First-principles data

1. melt-quenched amorphous Se-As-Sb (24 at.% As and 11.5 at.% Sb, balance Se): r2SCAN+D3 (remark: a learned potential made the glass) ΔEf -0.0535 eV/atom
2. a-Fe-B-Co (22 at.% B and 21 at.% Co, balance Fe): DFT-r2SCAN (remark: a learned potential made the glass) density ρ 7.556 g/cm^3, mean coordination number 12.2, mean bond length 2.449 Å, energy of formation 0.0110 eV/atom
3. melt-quenched amorphous IGZO (Zn:In:Ga = 66:18:16): DFT-r2SCAN (remark: a learned potential made the glass) static dielectric constant ε0 14.1
4. amorphous Zn48Sn39Zr13 oxide: r2SCAN+rVV10 (remark: a learned potential made the glass) density ρ 6.100 g/cm^3, modulus of elasticity 121 GPa, average number of nearest neighbors per cation 5.27, mean bond length 2.052 Å, energy of formation -1.98 eV/atom
5. melt-quenched amorphous SiBON (37.7 at.% Si, 2.4 at.% B, 21.6 at.% O and 38.3 at.% N): DFT-r2SCAN (remark: a learned potential made the glass) static dielectric constant ε0 7.03
6. amorphous Zr70Si20Al10 oxynitride with 10% N: DFT-r2SCAN (remark: a learned potential made the glass) static dielectric constant ε0 18.7
7. melt-quenched amorphous Te-S-Ge (20 at.% S and 9 at.% Ge, balance Te): r2SCAN with HSE06's shift (remark: a learned potential made the glass; this method failed a lab check: Tauc gap, between like materials) calculated Tauc-plot optical bandgap 0.583 eV
8. melt-quenched amorphous Se-Ge-Ga (26 at.% Ge and 8 at.% Ga, balance Se): r2SCAN+D3 (remark: a learned potential made the glass) ΔEf -0.251 eV/atom
9. amorphous Ta51Ba23Si15Zr11 oxide: r2SCAN+rVV10 (remark: a learned potential made the glass) density ρ 6.313 g/cm^3, modulus of elasticity 74.0 GPa, average number of nearest neighbors per cation 6.13, mean bond length 2.228 Å, energy of formation -3.19 eV/atom
10. melt-quenched amorphous tin zinc aluminum gallium oxide (Sn0.48Zn0.26Al0.2Ga0.06O1.61): r2SCAN with HSE06's shift (remark: a learned potential made the glass) refractive index at 633 nm 1.967
11. melt-quenched amorphous Si-C-N-O (17 at.% C, 14 at.% N and 5 at.% O, balance Si, 2.610 g/cc): DFT-r2SCAN (remark: a learned potential made the glass) static dielectric constant ε0 14.4
12. a-Zr-Ti-Cu (13 at.% Ti and 8 at.% Cu, balance Zr): DFT-r2SCAN (remark: a learned potential made the glass) density ρ 6.406 g/cm^3, mean coordination number 12.2, mean bond length 3.126 Å, energy of formation 0.0994 eV/atom